{"formula": "Mg₂Ir₃Zn₃ intermetallic", "sg": "Amm2", "case": "neutral zinc monovacancy (12-fold site), 24-atom simulation cell", "xc": "DFT (r2SCAN)", "DOS near EF (about ±0.4 eV) [states/eV per atom]": 0.622}
{"formula": "TiPt₂Cu intermetallic", "sg": "P4/mmm", "case": "(110) facet, 6.8 Å thick layer", "xc": "DFT (PBEsol)", "E_surf [J/m^2]": 1.65}
{"formula": "MgHfIr₂ intermetallic", "sg": "P4/mmm", "xc": "DFT (PBEsol)", "VRH shear modulus G [GPa]": 97.07, "Hill Young's modulus EH [GPa]": 247.8, "elastic stiffness constant C11 [GPa]": 300.2, "elastic stiffness constant C12 [GPa]": 155.1, "elastic stiffness constant C13 [GPa]": 114.8, "elastic stiffness constant C33 [GPa]": 297.2}
{"formula": "potassium cadmium chloride (K₂CdCl₄)", "sg": "C2/m", "case": "(100) facet, 22.9 Å thick layer", "xc": "HISS", "E_vac − E_CBM [eV]": 1.79}
{"formula": "ordered In₀.₆Al₀.₄P (010)", "sg": "Cm", "case": "6.1 Å thick layer", "xc": "DFT (r2SCAN)", "E_surf [J/m^2]": 0.88}
{"formula": "cobalt gallium boride (Co₅GaB₂)", "sg": "Immm", "xc": "PBEsol+DMFT", "largest local d moment surviving at long times in the paramagnet [μB]": 0.874, "max. instantaneous d moment [μB]": 1.615, "quasiparticle mass enhancement factor m*/mb": 1.851}
{"formula": "USbAsO₆", "sg": "Cm", "case": "2D form, 1 monolayer", "xc": "r2SCAN+D3(BJ)", "remark": "doubtful", "valence band maximum below the vacuum level [eV]": 6.56}
{"formula": "cesium rubidium telluride (CsRbTe)", "sg": "P4/nmm", "case": "selenium substituting for tellurium, site fraction 1/8", "xc": "DFT (r2SCAN)", "ΔE_sub [eV]": -0.07}
{"formula": "Hf₃WAl₈ intermetallic", "sg": "Cm", "case": "neutral hafnium-on-aluminum antisite (site 1 of 4), 36-atom supercell, elemental reference states", "xc": "PET-OMat-S (machine-learned potential)", "E_form [eV]": 1.01}
{"formula": "potassium gold iodide (K₅AuI₄)", "sg": "I4/mmm", "case": "neutral interstitial lithium atom, 30-atom supercell, elemental reference states", "xc": "SCAN+rVV10", "remark": "doubtful: it includes the strain energy of another functional's geometry", "E_form [eV]": 0.86}
{"formula": "Al₂Si₂O₇", "sg": "P2₁/c", "xc": "DFT (PBEsol)", "VRH shear modulus G [GPa]": 79.60, "Hill Young's modulus EH [GPa]": 200.4, "Poisson's ratio (Voigt–Reuss–Hill average)": 0.259, "longitudinal sound speed in the polycrystalline material [km/s]": 8.739, "transverse sound velocity vt of the polycrystalline aggregate [km/s]": 4.983}
{"formula": "Nb₆PtGa intermetallic", "sg": "I4/mmm", "case": "(100) facet, 9.5 Å thick layer", "xc": "DFT (r2SCAN)", "WF [eV]": 4.57}
{"formula": "TiTaIr2", "sg": "P4/mmm", "case": "(110) surface, 4.1 Å film", "xc": "DFT (LDA)", "computed electronic band gap [eV]": 0.00}
{"formula": "hexagonal Laves phase ZrV₂ (101̄0)", "case": "8.9 Å thick layer", "xc": "hybrid DFT (HSE06)", "WF [eV]": 3.57}
{"formula": "silver aluminum telluride (Ag₂AlTe₃)", "sg": "Cc", "case": "neutral aluminum monovacancy, 36-atom supercell, elemental reference states", "xc": "DFT (r2SCAN)", "remark": "doubtful: it includes the strain energy of another functional's geometry", "E_form [eV]": 2.64}
{"formula": "yttrium gallium aluminum nitride (YGaAl₆N₈)", "sg": "P4̄2m", "xc": "r2SCAN+D3(BJ)", "computed maximum gap around the Fermi energy [eV]": 3.240, "computed HOMO-LUMO gap [eV]": 3.240}
{"formula": "Ba2ZrTaO6", "sg": "Fm-3m", "xc": "DFT (PBEsol)", "Poisson's ratio (Voigt–Reuss–Hill average)": 0.277, "longitudinal sound speed in the polycrystalline material [km/s]": 6.293, "transverse sound velocity vt of the polycrystalline aggregate [km/s]": 3.493, "Debye temperature from elastic wave velocities [K]": 480.1}
{"formula": "YScCSe (112̄0)", "sg": "R3m", "case": "5.4 Å thick layer", "xc": "HISS", "E_vac − E_CBM [eV]": 2.62}
{"formula": "RuOs2P12", "sg": "P-1", "xc": "PET-OMAD-S (machine-learned potential)", "transverse sound velocity vt of the polycrystalline aggregate [km/s]": 3.985, "Debye temperature from elastic wave velocities [K]": 529.0}
{"formula": "In₂SiO", "sg": "Fdd2", "xc": "DFT (PBEsol)", "remark": "doubtful: the average over energy may be far from the value at the Fermi level itself, and can even change the other way", "DOS near EF (about ±0.4 eV) [states/eV per atom]": 0.141}
{"formula": "Sc₅Ru₄Pt intermetallic", "sg": "P4/mmm", "xc": "PET-OMat-S (machine-learned potential)", "softest optical mode frequency at q = 0 (negative if unstable) [cm-1]": 44.89}
{"formula": "hafnium zirconium tantalum nitride (HfZr₂TaN₄)", "sg": "P3m1", "case": "neutral tantalum monovacancy, 32-atom simulation cell", "xc": "r2SCAN+SOC", "DOS near EF (about ±0.4 eV) [states/eV per atom]": 0.299}
{"formula": "cadmium zinc mercury sulfide (Cd₄ZnHgS₆)", "sg": "Cm", "xc": "PET-OMAD-S (machine-learned potential)", "enthalpy of formation [eV per atom]": -0.58}
{"formula": "hafnium tantalum carbide (HfTa₅C₅)", "sg": "C2/m", "case": "neutral interstitial boron atom, 33-atom supercell, elemental reference states", "xc": "DFT (PBEsol)", "E_form [eV]": -1.20}